crystal  space group  system  theory  remark  electron affinity χ [eV]
ScAlSb2  R3m  (11-20) surface, 8.9 Å film  HSE06 hybrid DFT  doubtful: the cells may differ in a second way, such as a distortion that only some of them made, so their differences needn't come from the stated change  4.52